Simulation summary

TaNb₂B₆ in R3̄m, rhombohedral | HSE06 | E_f: -0.79 eV/atom
ZrPtCoAl in F4̄3m, cubic | RPA@PBEsol (remark: not the ground state; doubtful: it includes the strain energy of another functional's geometry) | E_f: -0.75 eV/atom
InSnCu4 in F-43m | HSE06 | E_f: -0.03 eV/atom
Ge3S4Se2 in P3m1 | rSCAN (remark: doubtful: it includes the strain energy of another functional's geometry) | E_f: -0.21 eV/atom